Simulation summary

DFT (PBE) predicts that Hg4ZnS5 [I-4m2] has a volume of 25.5 Å³ per atom.

r2SCAN meta-GGA predicts that InB2N3 [Cmc21] ((100)-plane biaxial strain: -0.75%) has a volume of 8.2 Å³ per atom.

DFT-LDA predicts that Sb2AlAs3 [I-4m2] (lattice fixed to that of In2AlAs3) has a density of states within about 0.2 eV of the Fermi level of 0.405 states/eV per atom.

DFT (PBEsol) predicts that iron thiogallate [P-42m] (remark: not the ground state) has a formation energy of -0.57 eV per atom.

PW91 gives zinc-blende SiGe [F-43m] an energy relative to the P3m1 structure of 0.05 meV/atom.

PW91 gives Bi2FeAlO6 [R3] (+3% strain along the [0001] axis, no transverse cell relaxation) (remark: doubtful) a hole mass (harmonic mean over directions) of 4.969 m_e.

DFT (PBE) predicts that K2CuBiBr6 [Fm-3m] has an electron effective mass of 0.28 electron masses.

Stillinger-Weber (force field) predicts that a sheet of W2MoS5Se (-1% uniaxial strain along a shortest lattice vector) has an energy relative to the unstrained cell of 1.024 meV/atom and a uniaxial stress, positive in tension of -1.148 N/m.

MACE-MPA-0+D3(BJ) (machine-learned potential) predicts that Al2AsP [R3m] has a formation energy of -0.50 eV per atom.

DFT (PBE) gives Ta3NbIr4 [I4/mmm] a density of states within about 0.2 eV of the Fermi level of 0.777 states/eV per atom.

DFT (PBE) predicts that CaMgCo2Al8 [Cmmm] ((001)-plane biaxial strain: +2%) has a longest distance from Co to its first shell of neighbours of 2.537 Å and a strain normal to the (001) plane of -2.125 %.

DFT-LDA gives Hg3SeTe2 [C222] (lattice fixed to that of Cd3SeTe2) a density of states within about 0.2 eV of the Fermi level of 0.029 states/eV per atom.

DFT-LDA predicts that Ga4Al3As7 [Cm] ((100)-plane biaxial strain: -1.2%) has a calculated band gap of 1.12 eV.

DFT-LDA predicts that In6P3As2Sb [P1] (remark: doubtful: it includes the strain energy of another functional's geometry) has a formation energy of -0.17 eV per atom.

DFT-LDA gives SnPbO3 [Amm2] (lattice fixed to that of SnGeO3) (remark: without LO-TO splitting) a highest zone-center phonon of 786 cm⁻¹.

DFT (PBEsol) gives Sc2GaAlO6 [P-6m2] ((0001)-plane biaxial strain: -2.4%) a volume of 10.4 Å³ per atom.